| Crystal | Symmetry | Theory | Computed band gap E_g [eV] |
|---|---|---|---|
| (C₃H₃N₃)₂(I₂) | No. 2 | HSE06 hybrid DFT | 2.5 |
| Rb₃P₇ (trirubidium heptaphosphide) | No. 161 | HSE06 hybrid DFT | 3.0 |
| PH4Cl | F-43m | r2SCAN+D4 | 4.1 |
| VRb₂OCl₄ | No. 99 | r2SCAN+U | 2.4 |
| CuNa₂Sb | No. 216 | HSE06 hybrid DFT | 0.6 |
| SrPbMnO4 | C2/m | r2SCAN+rVV10 | 0.6 |
| TlSeO₄ | No. 155 | HSE06 hybrid DFT | 3.4 |
| LiAlH₄ (lithium alanate) | No. 152 | DD-RSH-CAM | 8.6 |
| PbGeTeO6 | P312 | HSE06 hybrid DFT | 3.5 |
| Sn₂ClF₇ | No. 115 | r2SCAN+rVV10 | 2.8 |
| L12 SnPd₃ | No. 221 | HSE06 hybrid DFT | 0.0 |
| Li₇O₂N | No. 160 | HSE06 hybrid DFT | 1.4 |